- tetragonal ScTiZn (space group P4/nmm, no. 129): DFT (PBEsol) lowest optical phonon at the zone centre (negative if imaginary) 106.3 cm⁻¹, resistivity from phonons at 300 K (in the basal plane) 50.98 μΩ cm, resistivity from phonons at 300 K (along c) 116.7 μΩ cm, electron-phonon coupling constant λ 0.424, electrons' mean free path at 300 K 2.782 nm
- tetragonal CoSn$_{2}$ (space group I4/mcm, no. 140), uniaxially strained by +2.4% along [100]: r2SCAN meta-GGA lowest optical phonon at the zone centre (negative if imaginary) 97.71 cm⁻¹
- trigonal Al$_{2}$GaN$_{3}$ (space group P$\bar{3}$m1, no. 164), at 4 gigapascals: DFT (PBEsol) lowest optical phonon at the zone centre (negative if imaginary) 175.0 cm⁻¹, mean lattice thermal conductivity at 300 K 23.07 W/(m K), lattice thermal conductivity across the c axis at 300 K 24.61 W/(m K), lattice thermal conductivity along the c axis at 300 K 20.00 W/(m K), mean lattice thermal conductivity at 300 K with a single isotope of each element 23.23 W/(m K)
- cubic AlCoMn$_{2}$ (space group F$\bar{4}$3m, no. 216), uniaxially strained by +0.5% along [001]: MACE-MPA-0 (machine-learned potential) lowest optical phonon at the zone centre (negative if imaginary) 164.9 cm⁻¹
- Ba3MgO (space group Pm-3m), +1% biaxial strain in the (001) plane: SevenNet-0 (machine-learned potential) lowest optical phonon at the zone centre (negative if imaginary) 51.21 cm⁻¹
- GaAl2BAs4 (space group Amm2): DFT (PBEsol) lowest optical phonon at the zone centre (negative if imaginary) 53.51 cm⁻¹, mean lattice thermal conductivity at 300 K 27.12 W/(m K), mean lattice thermal conductivity at 300 K with a single isotope of each element 27.45 W/(m K)
- RbLiF2 (space group Cmcm): HSE06 hybrid DFT lowest optical phonon at the zone centre (negative if imaginary) 74.17 cm⁻¹
- HfSn3S3Se5 (space group P3m1), +0.5% uniaxial strain along [11-20]: SevenNet-0+D3(BJ) (machine-learned potential) lowest optical phonon at the zone centre (negative if imaginary) 12.49 cm⁻¹
- rhombohedral Al$_{3}$RuZr$_{2}$ (space group R$\bar{3}$m, no. 166): HISS lowest optical phonon at the zone centre (negative if imaginary) 115.8 cm⁻¹
- tetragonal FePrSi (space group P4/nmm, no. 129): DFT (PBEsol) lowest optical phonon at the zone centre (negative if imaginary) 99.64 cm⁻¹
- S (space group Cmme): HSE06+D3 lowest optical phonon at the zone centre (negative if imaginary) -32.17 cm⁻¹
- cubic AlPt$_{2}$Ti (space group Fm$\bar{3}$m, no. 225): DFT (PBEsol) lowest optical phonon at the zone centre (negative if imaginary) -48.62 cm⁻¹
- SrCaMg4Ga2Sn2 (space group Amm2): DFT (PBEsol) lowest optical phonon at the zone centre (negative if imaginary) 67.02 cm⁻¹
- orthorhombic Al$_{6}$Fe$_{3}$HfTi$_{2}$ (space group Imm2, no. 44), keeping the HfTi$_{2}$Ru$_{3}$Al$_{6}$ lattice: PET-OMat-S (machine-learned potential) lowest optical phonon at the zone centre (negative if imaginary) 75.93 cm⁻¹
- orthorhombic PtTa (space group Cmcm, no. 63): HSE06 hybrid DFT lowest optical phonon at the zone centre (negative if imaginary) 87.52 cm⁻¹
- cubic RhTi$_{3}$ (space group Pm$\bar{3}$m, no. 221): DFT (PBEsol) (remark: doubtful) lowest optical phonon at the zone centre (negative if imaginary) 50.87 cm⁻¹